Al/Cu(110) (single adatom, 3% biaxial compression) by RPBE (remark: not checked against measurements; the adatom is metastable, as it's lower once it enters or rearranges the surface) -> E_a for hopping along the second-fastest diffusion direction 1.070 eV, energy barrier for the exchange mechanism with a surface atom 0.102 eV
W/Ir(110) (single adatom) by RPBE (remark: the same calculation in r2SCAN+rVV10 missed its lab check on barriers) -> E_a for hopping along the second-fastest diffusion direction 1.842 eV, energy barrier for the exchange mechanism with a surface atom 0.779 eV
single nitrogen adatom on a bare GaAs(110) surface by r2SCAN+rVV10 (remark: this method missed its lab check on barriers; the adatom is metastable, as it's lower once it enters or rearranges the surface; it may sink or react before it hops) -> E_a for hopping along the second-fastest diffusion direction 2.037 eV
Ti/Al(110) (single adatom) by r2SCAN+rVV10 (remark: this method missed its lab check on barriers; the adatom is metastable, as it's lower once it enters or rearranges the surface) -> E_a for hopping along the second-fastest diffusion direction 1.773 eV, energy barrier for the exchange mechanism with a surface atom 0.184 eV